First-principles data

* initially bare Al(100), then modified (added Cl: 3.1 per nm²), recoil ejection of AlCl from the surface, kick along the outward normal to the group fragment of 1 Al and 1 Cl as a whole, which has 1 Al-Al and 2 Al-Cl bonds to the surface and whose Al lies 1.87 Å below the highest atom, 1.27 nm² cell at 0 K: RPBE on r2SCAN geometries (remark: the same calculation in r2SCAN missed its lab check on differences between elements' cohesive energies) frozen-atom removal energy (to take neutral fragment of 1 Al and 1 Cl far away with every atom frozen) 2.21 eV
* β-Ga2O3 (C2/m), K on Ga's site, on the Ga site with 4 O neighbours at a mean 1.84 Å, net spin 4 μB at charge +2 and 3 μB at charge +1, in a metastable form at charge +1: DD-r2SCAN (remark: the same atoms are lower as another defect; the spin is unsure) (2+/1+) CTL above the VBM 1.08 eV, (2+/1+) CTL below the CBM 4.46 eV
* bare a-Al2O3 surface, surface Al atom (bonded to 3 O, and to Cl of the adsorbate; 0.5 Å below the adsorbate-free surface's top heavy atom) beside intact adsorbed AlCl3, coverage 0.90 per nm²: r2SCAN ΔSCF on r2SCAN+rVV10 geometries (remark: its lab check passed, but had no case like this; one small patch, and a learned potential made the glass; partly dissociated, with a bond stretched by over 18%; a bond of the surface opens) ΔEB(Al 2p3/2) relative to the substrate line 0.77 eV, Al 2p3/2 CLS in the initial-state approximation, relative to the substrate peak 0.68 eV, final-state (screening) contribution to the Al 2p3/2 binding energy shift from the substrate line 0.09 eV
* bare GaAs (110) slab subjected to +1.5% in-plane strain, reaction AsH3(g) → AsH2* + H* (dissociative adsorption; AsH2 goes to the Ga atom and H to the As atom) at two bonded surface atoms (bare Ga and bare As), 1.39 nm² cell: HSE06-D3(BJ)//r2SCAN+rVV10 (remark: not checked against measurements) adsorption energy before reaction (negative if bound) -0.84 eV, reaction energy relative to the separated reactants -0.95 eV
* wurtzite GaN, Sc at the Ga position neighboring the N self-interstitial, in its lowest form at each charge: DFT-r2SCAN (remark: not checked against measurements) (1+/0) CTL above the VBM 0.87 eV, d(ET − EV)/dp, +1/0 level -10 meV/GPa, pressure derivative of the (+1/0) level depth below the conduction-band minimum 45 meV/GPa
* α-cristobalite SiO2(101) with 4.9 single silanols per nm², reaction O-Si(SiCl3)Cl2* + Me2NNH2 → O-Si(SiCl3)Cl(NHNMe2)* + HCl (co-reactant's ligand exchange; following O-H* + Si2Cl6 → O-Si(SiCl3)Cl2* + HCl; the grafted Si is bonded to one O of the surface; SiCl3 = trichlorosilyl), 1.63 nm² cell: RPBE//r2SCAN+rVV10 (remark: r2SCAN+rVV10 missed its lab check on barriers; a higher saddle may lie on the way; no saddle was found) transition-state energy above the adsorbed reactants 0.30 eV
* a-InGaO (In:Ga = 1:2), O atom (bonded to 1 In and 2 Ga; 3.34 Å from the defect) at an O vacancy holding one H (charge +1; as H on metal; the missing O was bonded to 1 In and 3 Ga; nearest metals Ga at 1.9 Å, Ga at 1.9 Å, Ga at 2.4 Å, In at 2.7 Å and Ga at 3.2 Å): LAK on r2SCAN geometries (remark: such values missed their lab check; a learned potential made the glass) ¹⁷O quadrupolar coupling constant C_Q 4.59 MHz
* SiO2 on the polar faces of 4H-SiC, Si atom (bonded to 3 O at 1.60 to 1.61 Å and 1 F at 1.60 Å; bonded to the added F; 2.6 Å into the amorphous SiO2 from the interface at the Si face (0001) of 4H-SiC) at an O vacancy with added F (charge 0; spin moment 1 μB; 1.0 Å into the amorphous SiO2 from the interface at the Si face (0001) of 4H-SiC) in a stack: r2SCAN ΔSCF on HSE06 geometries (remark: atoms' shifts narrowly missed their lab check; one small model of the interface; the mean of any spin-split line; the frozen core made Si's shifts 12% too large in test molecules) Si 2p CLS vs. the same atom with the defect absent 0.75 eV